Calculated properties

AgMnInTe3 (Cm) was studied in r²SCAN+rVV10, where its electron density of states mass equals 0.24 m_e, its effective density of conduction states at 300 K equals 3e+18 per cm³, its distance to the next conduction band of its spin equals 0.40 eV, its hole mass equals 0.69 m_e, its hole density of states mass equals 2.1 m_e and its effective density of valence states at 300 K equals 7.6e+19 per cm³.

Within HSE06, RbBa$_2$Cr$_2$Cl$_{11}$ (No. 139) is found to have a calculated least direct gap of 3.89 eV.